Calculated properties

At the optB88-vdW//rev-vdW-DF2 level, CH3O adsorbed on Mo(321) precovered with 1.8 acac per nm² (1.67 nm² cell, acac: acetylacetonate) (remark: the same calculation in rev-vdW-DF2 missed its lab check on clean surfaces; the layer has a lower arrangement that the search missed) shows an E<sub>f</sub> [CH<sub>4</sub>(g)/H<sub>2</sub>O(g)/H<sub>2</sub>(g) reference] of -0.96 eV. According to TASK on r²SCAN geometries, P6_3mc ZnO with a substitutional Ta_Zn concentration of 5.9×10²⁰ cm⁻³ (1.39% of Zn sites) (non-SOC calculation, ordered array of charge-neutral dopants, undoped r2SCAN cell parameters, dopant point group 3m) (remark: not checked against measurements; another form is close in energy, and other methods may prefer it) has a ΔE<sub>V</sub> on doping (host-core aligned) of -0.019 eV, a spectral weight retained by the valence band edge of 89 %, a tantalum character of the valence band edge of 0.0 %, a doping-induced conduction band edge shift (aligned at the host cores) of 0.359 eV, an unfolded weight at the conduction band edge E<sub>c</sub> of 66 % and a Ta character at the bottom of the conduction band of 1.1 %.